At the r2SCAN+rVV10 level, Sc (single atom) / free-standing pristine 1L 1T-PtS₂ (activated state for permeation through the membrane) shows a distance from the sheet's mid-plane of 0.40 Å, a Bader charge of Sc of 1.74 e, a Hirshfeld moment of Sc of 0.00 μB, a net spin moment of 1 μB, a shortest Sc-S distance of 2.39 Å and a shortest Sc-Pt distance of 2.46 Å. At the r2SCAN+rVV10 level, Ta (single atom) / free-standing pristine 1L 1T-PtSe₂ (activated state for permeation through the membrane) shows a distance from the sheet's mid-plane of 0.02 Å, a Bader charge of Ta of 1.81 e, a Hirshfeld moment of Ta of 0.27 μB, a net spin moment of 1 μB, a shortest Ta-Se distance of 2.42 Å and a shortest Ta-Pt distance of 2.46 Å. At the r2SCAN+rVV10 level, one Ti atom on a free-standing octahedral (1T) ZrS₂ monolayer missing one S atom from the upper face and a nearest S atom from the lower face (activated state for permeation through the membrane) shows a distance from the sheet's mid-plane of 0.11 Å, a Bader charge of Ti of 1.07 e, a shortest Ti-S distance of 2.39 Å, a shortest Ti-Zr distance of 2.97 Å and a deformation energy of the sheet of 1.56 eV. At the r2SCAN+rVV10 level, one V atom on free-standing monolayer 1T-SnS2 with two S vacancies, one in each face and as close as they can be (at its deepest site) (remark: a lower state that displaces an atom of the sheet isn't counted) shows a distance from the sheet's mid-plane of 0.26 Å, a Bader charge of V of 1.30 e, a Hirshfeld moment of V of 2.32 μB, a net spin moment of 3 μB, a shortest V-S distance of 2.36 Å and a shortest V-Sn distance of 2.92 Å. According to r2SCAN+rVV10, V (single atom) / free-standing pristine 1L 1T-PtSe₂ (in its most strongly bound position) has a distance from the sheet's mid-plane of 0.71 Å, a Bader charge of V of 1.40 e, a Hirshfeld moment of V of 1.74 μB, a net spin moment of 1 μB, a shortest V-Pt distance of 2.38 Å and a shortest V-Se distance of 2.42 Å. According to r2SCAN+rVV10, lone Ni atom on a substrate-free pristine GaSe single layer (as adsorbed) (remark: this method missed its lab check) has a distance from the sheet's mid-plane of 2.00 Å. At the r2SCAN+rVV10 level, one Mg atom on a free-standing octahedral (1T) PtSe₂ monolayer missing one Se atom from the upper face and a nearest Se atom from the lower face (as adsorbed) (remark: this method missed its lab check) shows a distance from the sheet's mid-plane of 1.35 Å. At the r2SCAN+rVV10 level, one K atom on a free-standing graphene monolayer with a divacancy and 4 substitutional N at its rim (activated state for permeation through the membrane) shows a distance from the sheet's mid-plane of 0.00 Å, a Bader charge of K of 0.80 e, a shortest K-N distance of 2.25 Å, a shortest K-C distance of 2.73 Å and a deformation energy of the sheet of 2.42 eV. According to r2SCAN+rVV10, one Sb atom on free-standing monolayer 1T-TiS2 with two S vacancies, one in each face and as close as they can be (where it lands) (remark: this method missed its lab check) has a distance from the sheet's mid-plane of 1.73 Å. At the r2SCAN+rVV10 level, lone Au atom on a substrate-free pristine GaS single layer (in its most strongly bound position) shows a distance from the sheet's mid-plane of 0.00 Å, a Bader charge of Au of -1.17 e, a Hirshfeld moment of Au of 0.10 μB, a net spin moment of 1 μB and a shortest Au-Ga distance of 2.50 Å. According to r2SCAN+rVV10, Ni on free-standing graphene with a 21.8° tilt GB (5-7 defects) (activated state for permeation through the membrane) has a distance from the sheet's mid-plane of 0.13 Å, a Bader charge of Ni of 0.59 e, a Hirshfeld moment of Ni of 0.00 μB, a net spin moment of 0 μB, a shortest Ni-C distance of 1.65 Å and a deformation energy of the sheet of 5.77 eV. At the r2SCAN+rVV10 level, one Ir atom on free-standing graphene with a divacancy whose 4 rim atoms are replaced by O (at the transition state for passing through) shows a distance from the sheet's mid-plane of 2.22 Å, a Bader charge of Ir of 0.01 e, a Hirshfeld moment of Ir of 1.28 μB, a net spin moment of 1 μB, a shortest Ir-C distance of 1.84 Å and a deformation energy of the sheet of 3.18 eV. At the r2SCAN+rVV10 level, one Pd atom on a free-standing octahedral (1T) SnS₂ monolayer missing one S atom from the upper face and a nearest S atom from the lower face (activated state for permeation through the membrane) shows a distance from the sheet's mid-plane of 0.44 Å, a Bader charge of Pd of -0.25 e, a Hirshfeld moment of Pd of 0.00 μB, a net spin moment of 0 μB, a shortest Pd-S distance of 2.40 Å and a shortest Pd-Sn distance of 2.52 Å. According to r2SCAN+rVV10, single Mn atom on free-standing ML 1H-MoTe₂ with one empty Te column (activated state for permeation through the membrane) has a distance from the sheet's mid-plane of 0.53 Å, a Bader charge of Mn of 0.35 e, a Hirshfeld moment of Mn of 3.39 μB, a net spin moment of 1 μB, a shortest Mn-Mo distance of 2.33 Å and a shortest Mn-Te distance of 2.74 Å. At the r2SCAN+rVV10 level, lone Ru atom on a substrate-free pristine GaS single layer (in its most strongly bound position) shows a distance from the sheet's mid-plane of 0.00 Å, a Bader charge of Ru of -0.54 e, a Hirshfeld moment of Ru of 0.00 μB, a net spin moment of 0 μB, a shortest Ru-Ga distance of 2.46 Å and a shortest Ru-S distance of 2.53 Å. According to r2SCAN+rVV10, one Ta atom on free-standing monolayer 1H-MoS2 with three empty S columns about one ring (at the transition state for passing through) has a distance from the sheet's mid-plane of 0.53 Å, a Bader charge of Ta of 0.82 e, a Hirshfeld moment of Ta of 0.02 μB, a net spin moment of 1 μB, a shortest Ta-Mo distance of 2.38 Å and a shortest Ta-S distance of 2.54 Å.